Computed values

Q: What does r2SCAN+U give for wolframite-type ReMnO4?
A: The m_e* is 3.10 m₀.

Q: What does r²SCAN give for CuLuPbSe3 [Cmcm, no. 63] (remark: elastically unstable)?
A: The 11 component of the elastic stiffness tensor in Voigt notation is 118 GPa, the 12 component of the elastic stiffness tensor in Voigt notation is 41.3 GPa, the 13 component of the elastic stiffness tensor in Voigt notation is 26.3 GPa, the 22 component of the elastic stiffness tensor in Voigt notation is 82.6 GPa, the 23 component of the elastic stiffness tensor in Voigt notation is 36.4 GPa and the 33 component of the elastic stiffness tensor in Voigt notation is 100 GPa.